1. tetragonal ordered AlP₀.₈Sb₀.₂ (space group I4̄): MGGAC hole effective mass mh* harmonically averaged over directions 0.454 mₑ
2. triclinic CdPb₅S₂Se₄ (space group P1): DFT-r2SCAN (remark: doubtful) hole effective mass mh* harmonically averaged over directions 0.196 mₑ
3. orthorhombic RbKAgSb (space group Ama2): vdW-DF-cx (remark: doubtful) hole effective mass mh* harmonically averaged over directions 2.016 mₑ
4. triclinic Hg₃Sb₂Br₂ (space group P1̄): r2SCAN+D3(BJ) (remark: doubtful: the gap is so narrow that the bands may be inverted) hole effective mass mh* harmonically averaged over directions 0.170 mₑ
5. trigonal RbGaPH (space group P3m1): TASK (remark: doubtful) hole effective mass mh* harmonically averaged over directions 0.361 mₑ
6. orthorhombic BeCd₃SeTe₃ (space group Amm2): AM05+U hole effective mass mh* harmonically averaged over directions 0.206 mₑ
7. tetragonal YGaO₂S (space group P4mm): TM hole effective mass mh* harmonically averaged over directions 0.723 mₑ
8. monoclinic Ba₃SrCaO₅ (space group Cm): DFT-PBEsol (remark: doubtful) hole effective mass mh* harmonically averaged over directions 1.035 mₑ
9. rhombohedral CsRbSn₂Br₆ (space group R32): DFT-PBEsol hole effective mass mh* harmonically averaged over directions 0.077 mₑ, largest normal-mode wavenumber at the simulation cell's Brillouin-zone center 151.7 cm⁻¹
10. orthorhombic MgSb₂ (space group Pna2₁): DFT-r2SCAN hole effective mass mh* harmonically averaged over directions 0.642 mₑ
11. monoclinic Cs₃RbCu₂AsP (space group Pm): r2SCAN+D3(BJ) hole effective mass mh* harmonically averaged over directions 1.116 mₑ
12. BaMgS2 (space group Pmmn): r2SCAN+SOC hole effective mass mh* harmonically averaged over directions 0.632 mₑ